{"compound": "VCr2Co6Al3", "space_group": "Immm", "method": "GGA-PBEsol", "enthalpy of mixing ΔH_mix from the Fm-3m end members CrCo2Al and VCo2Al [meV/atom]": -9.919, "Poisson's ratio (Voigt–Reuss–Hill average)": 0.293, "polycrystalline P-wave velocity [km/s]": 7.041, "S-wave velocity of the polycrystalline material [km/s]": 3.809, "Debye temperature from elastic constants [K]": 563.8}